First-principles data

Within SevenNet-0 (machine-learned potential), Cd2Ni3W (No. 123) is found to have a softest optical mode frequency at q = 0 (negative if unstable) of 59.78 1/cm.
Within r²SCAN+D3(BJ), NbHf2Se2Te4 (No. 156) is found to have a softest optical mode frequency at q = 0 (negative if unstable) of 18.22 1/cm.
GaPd2Mn (No. 225) was studied in HSE06 hybrid DFT, where its softest optical mode frequency at q = 0 (negative if unstable) equals 115.1 1/cm.
cubic MoBaO3 was studied in PET-OMAD-S (machine-learned potential), where its softest optical mode frequency at q = 0 (negative if unstable) equals 138.5 1/cm.
Al2CO (P-4m2) was studied in GGA-PBEsol, where its softest optical mode frequency at q = 0 (negative if unstable) equals 298.3 1/cm.
Within PET-OMat-S (machine-learned potential), Pb2Ag4S2Te3Se (No. 1) is found to have a softest optical mode frequency at q = 0 (negative if unstable) of 21.25 1/cm.
Within SevenNet-l3i5 (machine-learned potential), ScLu3Se3O4 (No. 38) is found to have a softest optical mode frequency at q = 0 (negative if unstable) of 14.74 1/cm.
scheelite HfGeO4 was studied in r2SCAN meta-GGA, where its softest optical mode frequency at q = 0 (negative if unstable) equals 143.5 1/cm.
Within r2SCAN meta-GGA, TiMg2O4 (No. 164) (+1.5% shear strain between [1-100] and [0001]) is found to have a softest optical mode frequency at q = 0 (negative if unstable) of 94.43 1/cm, an average high-frequency dielectric constant of 3.286 and a long-wavelength refractive index n∞ averaged over polarisation directions of 1.813. When unstrained TiMg2O4 (cubic, Fd-3m) is measured, the refractive index is 1.959 (at 589 nm).
Mg3La3AlGa2Si3 (C2) was studied in r2SCAN meta-GGA, where its softest optical mode frequency at q = 0 (negative if unstable) equals 77.16 1/cm.
Within r2SCAN meta-GGA, Zn2MgTe3 (No. 157) is found to have a softest optical mode frequency at q = 0 (negative if unstable) of 41.74 1/cm, a mean κ_lat (T = 300 K) of 8.983 W/(m·K), a lattice thermal conductivity perpendicular to the c axis at 300 K of 8.756 W/(m·K), a lattice thermal conductivity κL along c at 300 K of 9.437 W/(m·K) and a lattice thermal conductivity (κxx + κyy + κzz)/3 at 300 K with one isotope per element of 9.240 W/(m·K).
Within HSE06 hybrid DFT, herzenbergite (SnS) (-1.5% uniaxial strain along [010]) is found to have a softest optical mode frequency at q = 0 (negative if unstable) of 38.02 1/cm.
Within HSE06 hybrid DFT, MgYScPt2 (I-4m2) (+1% biaxial strain in the (001) plane) is found to have a softest optical mode frequency at q = 0 (negative if unstable) of 53.95 1/cm.
MgGa2ZnBa (No. 119) was studied in SevenNet-0 (machine-learned potential), where its softest optical mode frequency at q = 0 (negative if unstable) equals 47.05 1/cm.
Bi2LaO4Br (No. 123) was studied in HSE06 hybrid DFT, where its softest optical mode frequency at q = 0 (negative if unstable) equals 49.73 1/cm.
Within GGA-PBEsol, Ag3Mg5 (No. 65) is found to have a softest optical mode frequency at q = 0 (negative if unstable) of 38.42 1/cm, a λ of 0.237 and a mean free path le of conduction electrons at 300 K of 22.96 nm.
Within r2SCAN meta-GGA, Sr2ZrTiO6 (C2/m) is found to have a softest optical mode frequency at q = 0 (negative if unstable) of 59.18 1/cm, an average high-frequency dielectric constant of 4.838 and a long-wavelength refractive index n∞ averaged over polarisation directions of 2.200.
Within HSE06 hybrid DFT, CoNiCuAl2 (P3m1) (+4.5% shear strain between [0001] and [1-100]) is found to have a softest optical mode frequency at q = 0 (negative if unstable) of 154.4 1/cm.
MnCaF6 (No. 148) (-3% uniaxial strain along [0001]) was studied in r2SCAN meta-GGA, where its softest optical mode frequency at q = 0 (negative if unstable) equals 102.8 1/cm.
HgInF3 (No. 221) was studied in GGA-PBEsol, where its softest optical mode frequency at q = 0 (negative if unstable) equals -109.6 1/cm, its average high-frequency dielectric constant equals 4.204, its long-wavelength refractive index n∞ averaged over polarisation directions equals 2.050 and its double refraction (ne − no) equals 0.000.
Within PET-OMat-S+D3(BJ) (machine-learned potential), ScSbO4 (No. 65) is found to have a softest optical mode frequency at q = 0 (negative if unstable) of 55.26 1/cm, a mean κ_lat (T = 300 K) of 29.00 W/(m·K) and a lattice thermal conductivity (κxx + κyy + κzz)/3 at 300 K with one isotope per element of 29.16 W/(m·K).
Within GGA-PBEsol, Pd4S (P-421c) (+1.2% uniaxial strain along [100]) is found to have a softest optical mode frequency at q = 0 (negative if unstable) of 63.00 1/cm.
Within Stillinger-Weber (force field), ordered Cd0.6Hg0.4S (No. 119) is found to have a softest optical mode frequency at q = 0 (negative if unstable) of 54.09 1/cm.
Cu3Sn4 (C2/m) was studied in r2SCAN meta-GGA, where its softest optical mode frequency at q = 0 (negative if unstable) equals 67.27 1/cm.
Within HSE06 hybrid DFT, AlPd2Nb (No. 123) is found to have a softest optical mode frequency at q = 0 (negative if unstable) of 114.5 1/cm.
Within r2SCAN meta-GGA, Ta2Si (No. 164) is found to have a softest optical mode frequency at q = 0 (negative if unstable) of 117.6 1/cm.
Within r2SCAN meta-GGA, Bi4Sr4Rb3K (No. 107) (+2.4% biaxial strain in the (001) plane) is found to have a softest optical mode frequency at q = 0 (negative if unstable) of 18.60 1/cm.
YIrCoSi2 (I-4m2) was studied in PET-OMat-S (machine-learned potential), where its softest optical mode frequency at q = 0 (negative if unstable) equals 138.8 1/cm.
Within GGA-PBEsol, AlN (-2.4% biaxial strain in the (10-10) plane) is found to have a softest optical mode frequency at q = 0 (negative if unstable) of 234.1 1/cm, a mean κ_lat (T = 300 K) of 352.9 W/(m·K), a lattice thermal conductivity perpendicular to the c axis at 300 K of 358.3 W/(m·K), a lattice thermal conductivity κL along c at 300 K of 341.9 W/(m·K) and a lattice thermal conductivity (κxx + κyy + κzz)/3 at 300 K with one isotope per element of 353.3 W/(m·K). Measurements on unstrained AlN (P63mc) find a thermal conductivity of 180 W/(m K) (substrate ceramic) and a thermal conductivity of 170 W/(m K) (packaging material). Measurements on unstrained AlN (hexagonal, P63mc) find a thermal conductivity of 285 W/(m K).
RbMgP3O6 (R3) was studied in r²SCAN+D3(BJ)-ATM, where its softest optical mode frequency at q = 0 (negative if unstable) equals 78.76 1/cm, its average high-frequency dielectric constant equals 2.855, its long-wavelength refractive index n∞ averaged over polarisation directions equals 1.690 and its double refraction (ne − no) equals 0.084.
ScPdP (P-62m) was studied in GGA-PBEsol, where its softest optical mode frequency at q = 0 (negative if unstable) equals 93.39 1/cm.
Within PET-OMat-S (machine-learned potential), Au2Cs3Br (No. 71) (at 1 GPa) is found to have a softest optical mode frequency at q = 0 (negative if unstable) of 21.72 1/cm.